{"formula": "SnHg4S2Te3", "sg": "Cm", "xc": "PBEsol", "volumetric mass density [g/cc]": 8.442, "avg. NN distance r_NN [Å]": 2.688, "cell length a [Å]": 7.558, "b [Å]": 4.141, "unit-cell parameter c [Å]": 17.21, "conventional unit cell angle β [degrees]": 92.62}